DFT results

[transition-state theory on optB88-vdW//r2SCAN+rVV10] Si-CH₃-terminated amorphous SiO₂ (4.1 groups per nm²), reaction Mo(CO)6 → Mo(CO)5* + CO, surface cell area 1.45 nm², p = 10 Pa (remark: r2SCAN+rVV10 missed its lab check on sticking probabilities; may include the release of crowding strain; one patch of a glass that a learned potential made; the slab may have a lower form): lg(r_net / s⁻¹) per site, competing pathways excluded, T = 150 °C = -7.0, lg(r_net / s⁻¹) per site, competing pathways excluded, T = 250 °C = -5.5, lg(r_net / s⁻¹) per site, competing pathways excluded, T = 350 °C = -4.4, lg(r_net / s⁻¹) per site, competing pathways excluded, T = 450 °C = -3.7